Computed values

When (SBr2Cl)(SO3Cl) [P-1, #2] (species: SO2) is calculated with r2SCAN+D4, the energy cost of SO2 loss is 0.55 eV per molecule and the mass loss as SO2 in the first decomposition step is 18.7 %.